DFT results

[r²SCAN] amorphous InGaZnO4 cooled from the melt at 270 K/ps, O atom (bonded to 2 In and 1 Zn; to 2 In and 2 Zn without the defect; 2.90 Å from the defect) at an O vacancy (charge +2; the missing O was bonded to 1 In, 1 Ga and 1 Zn; nearest metals Zn at 1.7 Å, In at 2.1 Å, Ga at 2.9 Å, Zn at 3.2 Å and Zn at 3.5 Å) (remark: not checked against measurements; a learned potential made the glass; includes a lasting rearrangement of the glass; without the cell's charged background, about 0.2 eV higher per unit of positive charge; with the core hole its sign may differ): initial-state O 1s binding-energy shift (relative to its element's mean in the defect-free film) = 0.20 eV, initial-state O 1s binding-energy shift (relative to the same atom without the defect) = 0.79 eV
[r²SCAN] non-crystalline In–Ga–Zn oxide with [In]:[Ga]:[Zn] = 3:2:1, O atom (bonded to 3 In and 1 Zn; 2.89 Å from the defect) at interstitial H (charge +1; as a hydroxyl; nearest metals Ga at 2.4 Å, In at 2.6 Å, Zn at 2.6 Å, Ga at 2.8 Å and In at 3.1 Å) (remark: not checked against measurements; a learned potential made the glass; without the cell's charged background, about 0.2 eV higher per unit of positive charge; with the core hole its sign may differ): initial-state O 1s binding-energy shift (relative to its element's mean in the defect-free film) = 0.37 eV, initial-state O 1s binding-energy shift (relative to the same atom without the defect) = 0.17 eV
[r²SCAN] amorphous In-Ga-Zn oxide (In:Ga:Zn = 4:2:3), O atom (bonded to 1 In, 1 Ga and 1 Zn; 3.91 Å from the defect) at an O vacancy holding one H (charge +1; as H on metal; the missing O was bonded to 2 In and 2 Ga; nearest metals Ga at 1.8 Å, Ga at 2.1 Å, In at 2.5 Å, In at 2.5 Å and Zn at 3.2 Å) (remark: not checked against measurements; a learned potential made the glass; without the cell's charged background, about 0.2 eV higher per unit of positive charge; with the core hole its sign may differ): initial-state O 1s binding-energy shift (relative to its element's mean in the defect-free film) = -0.12 eV, initial-state O 1s binding-energy shift (relative to the same atom without the defect) = 0.01 eV
[r²SCAN] non-crystalline In–Ga–Zn oxide with [In]:[Ga]:[Zn] = 1:1:2, O atom (bonded to 2 In and 1 Zn; 3.57 Å from the defect) at interstitial H (charge +1; as a hydroxyl; nearest metals In at 2.5 Å, In at 2.6 Å, Zn at 2.7 Å, In at 2.8 Å and Zn at 2.8 Å) (remark: not checked against measurements; a learned potential made the glass; without the cell's charged background, about 0.2 eV higher per unit of positive charge; with the core hole its sign may differ): initial-state O 1s binding-energy shift (relative to its element's mean in the defect-free film) = -0.28 eV, initial-state O 1s binding-energy shift (relative to the same atom without the defect) = 0.12 eV
[r²SCAN] amorphous indium zinc oxide with an atomic In:Zn ratio of 1:3, O atom (neighbours Zn at 1.99 Å (which has 4 O), Zn at 2.04 Å (5 O), Zn at 2.05 Å (5 O), In at 2.14 Å (5 O); 3.56 Å from the defect) at an O vacancy (charge 0; the missing O was bonded to 2 In and 2 Zn; nearest metals In at 1.7 Å, Zn at 2.3 Å, In at 2.5 Å, Zn at 2.6 Å and Zn at 3.1 Å) (remark: not checked against measurements; a learned potential made the glass; it may ionize in a larger cell; includes a lasting rearrangement of the glass; with the core hole its sign may differ): initial-state O 1s binding-energy shift (relative to its element's mean in the defect-free film) = -0.01 eV, initial-state O 1s binding-energy shift (relative to the same atom without the defect) = -0.45 eV
[r²SCAN] non-crystalline In–Ga–Zn oxide with [In]:[Ga]:[Zn] = 2:2:1, O atom (bonded to 2 In and 1 Ga; 3.13 Å from the defect) at interstitial H (charge -1; as a hydroxyl; nearest metals Zn at 2.4 Å, Zn at 2.5 Å, In at 2.8 Å, In at 2.9 Å and In at 2.9 Å) (remark: not checked against measurements; a learned potential made the glass; metals trap two of the electrons, and in HSE06 such forms are almost never as stable as charge +1; includes a lasting rearrangement of the glass; without the cell's charged background, about 0.2 eV higher per unit of positive charge; with the core hole its sign may differ): initial-state O 1s binding-energy shift (relative to its element's mean in the defect-free film) = 0.10 eV, initial-state O 1s binding-energy shift (relative to the same atom without the defect) = -0.19 eV
[r²SCAN] amorphous indium gallium oxide with an atomic In:Ga ratio of 1:2, O atom (bonded to 2 In and 1 Ga; 2.70 Å from the defect) at an O vacancy holding two H (charge +2; as one H on metal and a hydroxyl; the missing O was bonded to 1 In and 2 Ga; nearest metals Ga at 1.8 Å, In at 2.1 Å, Ga at 2.2 Å, In at 3.3 Å and Ga at 3.6 Å) (remark: not checked against measurements; a learned potential made the glass; the structure isn't a minimum in HSE06; without the cell's charged background, about 0.2 eV higher per unit of positive charge; with the core hole its sign may differ): initial-state O 1s binding-energy shift (relative to its element's mean in the defect-free film) = -0.62 eV, initial-state O 1s binding-energy shift (relative to the same atom without the defect) = -0.02 eV
[r²SCAN] non-crystalline In–Ga–Zn oxide with [In]:[Ga]:[Zn] = 1:3:2, O atom (bonded to 1 In, 1 Ga and 1 Zn; 2.54 Å from the defect) at an O vacancy (charge 0; the missing O was bonded to 3 Ga; nearest metals Ga at 1.4 Å, Ga at 1.7 Å, Ga at 1.9 Å, Zn at 3.5 Å and Zn at 3.5 Å) (remark: not checked against measurements; a learned potential made the glass; with the core hole its sign may differ): initial-state O 1s binding-energy shift (relative to its element's mean in the defect-free film) = -0.18 eV, initial-state O 1s binding-energy shift (relative to the same atom without the defect) = 0.00 eV